First-principles data

ZrTiW (space group Imma) | PBEsol | enthalpy of formation: -0.02 eV per atom
TaSn (space group I4/mmm), using the VSn cell parameters | HSE06 | computed band gap: 0.00 eV
Pb4MgSe5 (space group R-3m) | PET-OMAD-S (machine-learned potential) | G_VRH: 23.10 GPa | Hill-averaged Young's modulus: 60.12 GPa | stiffness matrix element C11: 76.12 GPa | stiffness matrix element C12: 31.08 GPa | stiffness matrix element C13: 41.87 GPa | stiffness matrix element C33: 73.51 GPa
CsK2AsO4 (space group I-42m), under 10 GPa | PBEsol | static k value: 8.6
Hg3NI3 (space group Pm) | HSE06 (remark: without LO-TO splitting) | highest-frequency Γ mode without LO–TO splitting: 545 cm-1
V2CN (space group Amm2) | LDA | mean density of states in a window of roughly ±0.4 eV centred on E_F: 0.474 states/eV per atom
Ge4SnSSe4 (space group R3m) | PET-MAD-S 1.6 (machine-learned potential) (remark: doubtful: it relaxed to a cell whose proportions differ from the given one's by over 8%) | bulk modulus K: 29 GPa
Ca2Mn4PbGe3 (space group Amm2) | r2SCAN (remark: doubtful; without LO-TO splitting) | highest-frequency Γ mode without LO–TO splitting: 238 cm-1